r2SCAN shifted to the HSE06 gap run on Sc2S3 in R-3 finished: ordinary index n_o at 589 nm (E ⊥ c) = 2.81, refractive index n in the crystallographic c direction at λ = 589 nm = 2.77
r2SCAN+rVV10 shifted to the HSE06 gap run on Rb2SrCaAs2 in P-4m2, No. 115 finished: ordinary index n_o at 589 nm (E ⊥ c) = 2.76, refractive index n in the crystallographic c direction at λ = 589 nm = 2.73
r2SCAN+U shifted to the HSE06 gap run on TmNiO3 in P21/c finished: principal refractive index at 589 nm (axis nearly normal to the ab plane) = 2.48, refractive index for 589 nm light polarised parallel to the b-axis = 2.55, index of refraction at 8° to the a-axis for a wavelength of 589 nm = 2.73
r2SCAN shifted to the HSE06 gap run on Ca2Sn in Pnma, No. 62 finished: refractive index for 589 nm light polarised parallel to the a-axis = 4.33, refractive index for 589 nm light polarised parallel to the b-axis = 3.65, refractive index n in the crystallographic c direction at λ = 589 nm = 5.10
r2SCAN+rVV10 shifted to the HSE06 gap run on U(HPO3)2 in P-3m1 finished: ordinary index n_o at 589 nm (E ⊥ c) = 1.71, refractive index n in the crystallographic c direction at λ = 589 nm = 1.64
r2SCAN shifted to the HSE06 gap run on Na5Ti2F13 in C2/m, No. 12 finished: refractive index n for 589 nm light polarised at 25° to the c axis = 1.50, index of refraction at 32° to the a-axis for a wavelength of 589 nm = 1.51, refractive index for 589 nm light polarised parallel to the b-axis = 1.52
r2SCAN shifted to the HSE06 gap run on SrHg2O2Cl2 in P21/c finished: refractive index for 589 nm light polarised parallel to the b-axis = 2.03, index of refraction at 49° to the a-axis for a wavelength of 589 nm = 2.05, refractive index n for 589 nm light polarised at 17° to the c axis = 2.08
r2SCAN shifted to the HSE06 gap run on Cs3CmSb2O6 in P-3m1, No. 164 finished: ordinary index n_o at 589 nm (E ⊥ c) = 1.99, refractive index n in the crystallographic c direction at λ = 589 nm = 1.91
r2SCAN shifted to the HSE06 gap run on La2Pd2O5 in P4_2/m, No. 84 finished: ordinary index n_o at 589 nm (E ⊥ c) = 2.45, refractive index n in the crystallographic c direction at λ = 589 nm = 2.74
r2SCAN+rVV10 shifted to the HSE06 gap run on K2NbCl6 in P4/mnc finished: ordinary index n_o at 589 nm (E ⊥ c) = 1.76, refractive index n in the crystallographic c direction at λ = 589 nm = 1.49
r2SCAN+rVV10 shifted to the HSE06 gap run on Rb3Nd2HoTe6 in C2/m finished: refractive index along c* at a wavelength of 589 nm = 2.58, refractive index for 589 nm light polarised parallel to the b-axis = 2.89, refractive index for 589 nm light polarised parallel to the a-axis = 2.89
r2SCAN+rVV10 shifted to the HSE06 gap run on FrNaS in P4/nmm, No. 129 finished: ordinary index n_o at 589 nm (E ⊥ c) = 2.08, refractive index n in the crystallographic c direction at λ = 589 nm = 2.09